Computed values

According to transition-state theory on rev-vdW-DF2//r²SCAN+rVV10, the reaction O-[C4H12NSi]* + Hf(OiPr)4 → O-Hf(OiPr)3* + [C4H12NSi]OiPr (Hf(OiPr)4 = tetraisopropoxohafnium) at a full inhibitor layer of bis(dimethylamino)dimethylsilane (bound by SiMe2(NMe2)2 + H* → SiC4H12N* + C2H7N; 2.1 per nm²), less one molecule per cell, on amorphous SiO2 with 4.1 OH/nm² (10 Pa gas pressure, 1.45 nm² cell) (remark: not checked against measurements; an unconfirmed saddle; crowded by its periodic images; one patch of a glass that a learned potential made; the reference layer relaxed to a lower form; the slab has a lower form; with estimated vibrations) has a log10 of the surface reaction rate constant relative to the adsorbed state, k in s⁻¹, T = 250 °C of -5.2.